| Formula | Symmetry | System | Functional | Remark | Result |
|---|---|---|---|---|---|
| c-In2O3 | - | lithium-on-indium substitution, C2-symmetric In site, q = +1, 1 unpaired electron(s), no free-carrier scattering, 1×10²⁰ cm⁻³ | PBEsol (partly with r2SCAN force constants) + T-matrix and Boltzmann transport | the same calculation in r2SCAN missed its lab check on dopants that give free carriers; leaves out scattering by the defect's spin or reorientation | mean phonon-defect scattering rate at 0.5 THz (mass perturbation only) 0.015 ns⁻¹; mean phonon-defect scattering rate at 1 THz (mass perturbation only) 0.21 ns⁻¹; mean phonon-defect scattering rate at 1.5 THz (mass perturbation only) 0.98 ns⁻¹; mean phonon-defect scattering rate at 2 THz (mass perturbation only) 2.8 ns⁻¹; mean phonon-defect scattering rate at 3 THz (mass perturbation only) 11 ns⁻¹; mean phonon-defect scattering rate at 4 THz (mass perturbation only) 35 ns⁻¹ |
| 3C-SiC | F-43m | Co on C's site, charge +2, 1 unpaired electron, Co relaxed off the site, like an interstitial beside a vacancy, no free-carrier scattering, 1e20 defects/cm³ | HSE06 (partly with r2SCAN force constants) + T-matrix and Boltzmann transport | the same calculation in r2SCAN missed its lab check on dopants that give free carriers; leaves out scattering by the defect's spin or reorientation; from a small supercell, whose images affect the defect strongly; rough, as a distortion around the defect is nearly unstable | mean phonon-defect scattering rate at 2 THz (mass perturbation only) 0.20 ns⁻¹; mean phonon-defect scattering rate at 3 THz (mass perturbation only) 1.3 ns⁻¹; mean phonon-defect scattering rate at 4 THz (mass perturbation only) 5.5 ns⁻¹; mean phonon-defect scattering rate at 6 THz (mass perturbation only) 77 ns⁻¹; mean phonon-defect scattering rate at 8 THz (mass perturbation only) 120 ns⁻¹; mean phonon-defect scattering rate at 12 THz (mass perturbation only) 48 ns⁻¹ |